r2SCAN+rVV10 run on monolayer WSi2N4 stacked on monolayer PbFI finished: binding energy between the layers = 14.3 meV/Å^2, interlayer spacing = 3.56 Å, interface dipole Δ = -0.00578 eV
r2SCAN+rVV10 run on Fm-3m TiN(100) on P42/mnm FeF2(110) finished: d_min (film–substrate) = 2.04 Å, interface dipole Δ = -1.87 eV
r2SCAN+rVV10 run on P4/nmm praseodymium oxychloride (001)/P-3m1 AgScSe2(0001) junction, coincidence cell 2 finished: work of separation per unit area = 0.405 J/m^2, d_min (film–substrate) = 2.53 Å, interface dipole Δ = -0.606 eV
r2SCAN+rVV10 with HSE06 band edges run on I4/mmm TiGa3(001) on Fm-3m TbN(100) (remark: this method failed a lab check: a barrier's change between two metals on one substrate; 4f levels left out) finished: electron injection barrier = -0.346 eV, hole injection barrier = 1.07 eV
r2SCAN+rVV10 run on Pbca palladium disulfide (001)/Fd-3m germanium(100) junction finished: work of separation per unit area = 0.955 J/m^2, d_min (film–substrate) = 2.50 Å, interface dipole Δ = 0.489 eV
r2SCAN+rVV10 run on Pm-3m Pd3Sn(100)/Fm-3m titanium nitride (100) junction finished: work of separation per unit area = 2.25 J/m^2, d_min (film–substrate) = 2.21 Å, contact potential difference Φ(Pd3Sn) − Φ(TiN) = 2.19 eV
r2SCAN+rVV10 with HSE06 band edges run on P-3m1 calcium iodide (0001)/I-42d copper gallium sulfide (110) heterojunction finished: VBO (CaI2 relative to CuGaS2) = -0.907 eV, CBO (CaI2 relative to CuGaS2) = 1.19 eV
r2SCAN+rVV10 run on R-3m NaTmS2(0001) on Pna21 MgGeN2(100) finished: work of separation per unit area = 0.580 J/m^2, d_min (film–substrate) = 2.43 Å, interface dipole Δ = -1.49 eV
r²SCAN run on InMg2SbO6 (R3) finished: magnetic moment per atom = 0.00 μB per atom
a dielectric-dependent hybrid with spin–orbit coupling run on β-AlGaO3/β-Al1.5In0.25Ga0.25O3, (−201) orientation, at the in-plane lattice constant of β-Ga2O3 (remark: this method failed a lab check: barrier for holes) finished: VBO (β-AlGaO3 relative to β-Al1.5In0.25Ga0.25O3) = 0.00122 eV
r2SCAN+rVV10 with HSE06 band edges run on P21/m PbTi3O7(100)/P-4m2 Ga2AsP(100) [zincblende (110)] heterojunction finished: VBO (PbTi3O7 relative to Ga2AsP) = -1.48 eV, CBO (PbTi3O7 relative to Ga2AsP) = 0.0495 eV
r²SCAN run on interface between palladium silicide and InAlP2(110) finished: γ_int = 0.996 J/m^2